DFT results

We ran r2SCAN on a Zn atom (bonded to 4 O; 3.17 Å from the defect) at interstitial H (charge +1; as a hydroxyl; nearest metals Zn at 2.3 Å, Zn at 2.4 Å, Zn at 2.5 Å, Zn at 2.7 Å and Zn at 3.0 Å) in amorphous oxide of Ga and Zn in the atomic ratio 1:5 (remark: such values missed their lab check; a learned potential made the glass; the sign means little, as η is near 1) and found that its ⁶⁷Zn quadrupole coupling constant (C_Q) is 22.9 MHz and its EFG tensor asymmetry is 0.96. We ran transition-state theory on HSE06-D3(BJ)//r2SCAN+rVV10 on the reaction [C5HF6O2]* + RuO4 → [C5HF6O2]O2RuO2* at a full inhibitor layer of hexafluoroacetylacetone (enol) (bound by Hhfac + NH2* → C5HO2F6* + NH3; 1.7 per nm²) on amorphous Si3N4 with 4.3 NH2 and 4.3 NH per nm² (1.16 nm² cell, gas at 10 Pa) (remark: not checked against measurements; its edge-sharing tetrahedra may be unusually reactive; one patch of a glass that a learned potential made; the slab has a lower form; with estimated vibrations) and found that its Arrhenius activation energy Ea with the adsorbed state as initial state, T = 250 °C is 0.41 eV, its log10 of the forward rate constant from the adsorbed state (s⁻¹) at 250 °C is 7.9 and its log10 of the gross forward rate per site in s⁻¹ at 250 °C, not corrected for the reverse reaction is -0.8.